crystal & space group & system & method & result \\
\hline
Ag$_2$HfSO$_6$ & Fm$\bar{3}$m & - & QSGW & theoretical direct band gap 4.785 eV \\
Cs$_2$AuH$_5$ & I4mm & -1% equibiaxial strain in (001) & DFT-r2SCAN & atomic volume 22.9 Å³ per atom \\